Computed values

compound	space group	case	theory	remark	result
elementary step CHOH* → HCO* + H* on the Al/Cu-terminated η2-CuAl(001) surface, with cell axes ordered b < c < a	-	-	rev-vdW-DF2	this method missed its lab check	activation barrier from the adsorbed reactant 0.61 eV
GaF3(01-12) plus one GaF3 unit	-	reaction Ga* + NH3(g) → Ga(NH3)* at the added Ga atom (originally bonded to 6 F), surface unit cell of 2.01 nm²	RPBE//r²SCAN+rVV10	not checked against measurements	reaction energy of the ligand's uptake -1.59 eV
zinc-blende ZnS(110), with one H2S for each top Zn, a third of them split into SH and H	-	reaction S-H* + ZnEt2 → S-ZnEt* + C2H6 (first ligand exchange), 1.22 nm² cell	transition-state theory on rev-vdW-DF2//r²SCAN+rVV10	r2SCAN+rVV10 missed its lab check on barriers; the reference surface relaxed to a lower form	log10 of the rate constant of crossing the barrier in s⁻¹ (from the adsorbed state, 100 °C) 8.9; log10 of the rate constant of crossing the barrier in s⁻¹ (from the adsorbed state, 200 °C) 9.6; log10 of the rate constant of crossing the barrier in s⁻¹ (from the adsorbed state, 300 °C) 10.1; log10 of the rate constant of crossing the barrier in s⁻¹ (from the adsorbed state, 400 °C) 10.4
alpha-Al2O3	R-3c	Hf_{Al}–F_{O}, minimum-energy configuration at every charge state	HSE06	the supercell may bias an open shell's anisotropy; not checked against measurements	slope of the formation energy with tensile biaxial strain in the (001) plane (charge -1, Fermi level at the valence band top) -521 meV/%; slope of the formation energy with tensile strain under uniaxial stress along [100] (charge -1, Fermi level at the valence band top, minimum over orientations) -215 meV/%; slope of the formation energy with tensile strain under uniaxial stress along [100] (charge -1, Fermi level at the valence band top, maximum over orientations) -120 meV/%
pristine Cu(111)	-	one impact of a neutral 25 eV Cl atom, arriving at 90° to the surface plane, directed at a point 0.1 Å from the highest copper atom, line of approach 0.10 Å from top Cu and 1.36 Å from Cu 2.1 Å down from the top, target at 0 K, as the force on the impinging particle reaches its maximum	r2SCAN	not checked against measurements; one trajectory, not a mean	potential energy (relative to the slab at rest and the projectile far away) 15.81 eV
tetragonal (P42/nmc) Hf0.5Zr0.5O2 with Ca on 3.12% of the cation sites and Ta on 6.25% of the cation sites	-	stress-free, one quasi-random Zr15Hf14Ta2CaO64 cell	r²SCAN+rVV10	not checked against measurements; the tetragonal cell is distorted, and is tetragonal only on average	mean optical permittivity 4.95
Si3Ge (P-4m2) with Te on 3.12% of the Ge sites (3.8×10²⁰ cm⁻³)	-	ordered alloy, periodic array of neutral dopants, at the undoped r2SCAN lattice	r2SCAN	the same calculation in HSE06 missed its lab check	change from spin-orbit coupling in the optical effective mass (undoped host with as many electrons in rigid bands) 0.0 %
2H-WSe2	-	H_{i}–Vac_{Se}, 2H polytype, at the measured lattice, charge 0, Cs symmetry, atom: the defect's H, with 2 W as neighbours	r2SCAN	-	bond angle W-H-W 107 degrees